r2SCAN+rVV10 run on C24H38Br2NiO2P2 [P-1] finished: formation energy from the elements = -0.20 eV atom⁻¹
r²SCAN run on Ca2Mn2O2SeS [Cm] finished: formation energy from the elements = -2.16 eV atom⁻¹
r2SCAN+U run on triclinic CuMn2Fe3(PO4)6 [P1, No. 1] finished: formation energy from the elements = -2.10 eV atom⁻¹
r²SCAN run on tetragonal BaTi2As2 [I4/mmm, No. 139] finished: formation energy from the elements = -1.08 eV atom⁻¹
r²SCAN run on monoclinic NaLi4ReO6 [C2/m, No. 12] finished: formation energy from the elements = -2.07 eV atom⁻¹
r2SCAN+rVV10 run on orthorhombic NbV3Se2S6 [Pmm2, No. 25] finished: formation energy from the elements = -1.04 eV atom⁻¹
r²SCAN run on La2RhIr3Si4 [P-4m2] finished: formation energy from the elements = -1.11 eV atom⁻¹
r²SCAN run on tetragonal Sc2ZnSn2 [P4/mbm, No. 127] finished: formation energy from the elements = -0.45 eV atom⁻¹